Computed values

amorphous InGaZnO4 (cooled at 3 K/ps), Zn atom (bonded to 5 O; 3.35 Å from the defect) at an O vacancy holding one H (charge -1; as H on metal; the missing O was bonded to 2 In and 1 Ga; nearest metals Ga at 1.7 Å, In at 1.8 Å, In at 2.2 Å, Ga at 3.3 Å and Zn at 3.5 Å) | DFT (r2SCAN) (remark: not checked against measurements; a learned potential made the glass; it may ionize in a larger cell; metals trap two of the electrons, and in HSE06 such forms are almost never as stable as charge +1; without the cell's charged background, about 0.2 eV higher per unit of positive charge; with the core hole its sign may differ) | initial-state Zn 1s core-level shift (CLS) from the mean Zn binding energy in the defect-free film 0.45 eV | defect-induced initial-state shift in the Zn 1s binding energy of the same atom 0.06 eV